DFT results

## a shorted capacitor of wurtzite Al0.86Sc0.14N (0001) between Ti(0001) electrodes, 8 cation planes thick, ordered alloy with zigzag chains of the rarer cation, hcp Ti strained to fit the film, single domain, at the interface that the polarization points toward
r2SCAN+rVV10 results
remark: not checked against measurements; an interface reacted
density of atomic contacts across the interface between film-side N and electrode-side Ti: 1.6 per nm²
minimum distance between N in the film and Ti in the electrode: 2.28 angstrom
mean contact distance between the film's nitrogen and the electrode's titanium atoms: 2.28 angstrom
density of atomic contacts across the interface between film-side Al and electrode-side Ti: 26.3 per nm²
minimum distance between Al in the film and Ti in the electrode: 2.64 angstrom
mean contact distance between the film's aluminum and the electrode's titanium atoms: 3.02 angstrom